Computed values

OH-terminated amorphous SiO2 (4.1 OH nm⁻²), reaction O-[C3H9Si]* + Hf(OiPr)4 → O-Hf(OiPr)3* + [C3H9Si]OiPr (Hf(OiPr)4 = tetraisopropoxohafnium) at a full inhibitor layer of (dimethylamino)trimethylsilane (bound by SiMe3(NMe2) + H* → SiC3H9* + C2H7N; 2.8 per nm²), less one molecule per cell,, A = 1.45 nm² per cell / rev-vdW-DF2//r²SCAN+rVV10 (remark: not checked against measurements; one patch of a glass that a learned potential made; the slab has a lower form; the top may be a constrained point on the way into the layer) / transition-state energy (relative to the separated reactants) -0.08 eV